## SrInBi4 (Cmcm)
r²SCAN+rVV10 results
In 5s orbital occupancy per atom: 1.7
occupied In 5s band center relative to the Fermi level: -4.64 eV
In 5p orbital occupancy per atom: 1.8
Bi 6s orbital occupancy per atom: 1.8
occupied Bi 6s band center relative to the Fermi level: -10.95 eV
Bi 6p orbital occupancy per atom: 3.3

## Mn2KCs3Br8 (P-3m1, #164)
r²SCAN+U+rVV10 results
mean atoms-in-molecules (AIM) basin volume for Cs: 42.7 Å³
mean atoms-in-molecules (AIM) basin volume for K: 19.5 Å³
mean atoms-in-molecules (AIM) basin volume for Mn: 15.0 Å³
mean atoms-in-molecules (AIM) basin volume for Br: 45.7 Å³

## V3O11P2 (P2_1/c, #14)
r²SCAN+U results
calculated band gap E_g: 0.81 eV

## USr2Rb2O6 (C2/m, #12)
hybrid DFT (HSE06) results
calculated minimum direct band gap: 4.23 eV
calculated SOC-corrected band gap: 3.88 eV
calculated SOC-corrected minimum direct gap: 3.88 eV

## CsNH2 (P1, #1)
DFT (r2SCAN) results
m_e* (DOS): 0.42 m₀
N_c at 300 K: 6.9e+18 cm⁻³
energy offset of the second conduction band from the first: 2.24 eV
m_h*: 2.3 m₀
valence band DOS mass: 4.4 m₀
effective density of states for holes at T = 300 K: 2.4e+20 cm⁻³

## BaAsS2 (C2)
hybrid DFT (HSE06) results
calculated minimum direct band gap: 2.59 eV
calculated SOC-corrected band gap: 2.11 eV

## SnCo3N (Fd-3m, #227)
DFT (r2SCAN) results
ε_2^inter(0.5 eV): 16
ε_2^inter(0.75 eV): 38
ε_2^inter(1 eV): 49
ε_2^inter(1.25 eV): 37
ε_2^inter(1.5 eV): 29
ε_2^inter(2 eV): 21

## Ga9Co2Ba (P6/mmm, #191)
DFT (r2SCAN) results
ρλ product along the least favorable axis: 41.3 ×10⁻¹⁶ Ω m²